Simulation summary

Calculations on orthorhombic Ta₂V₂CN₃ (space group No. 25) with MACE-MPA-0 (machine-learned potential) yield a formation energy of -0.78 eV per atom. Calculations on orthorhombic In₄NAs₃ (space group No. 25) with GAM yield a formation energy of 0.10 eV per atom.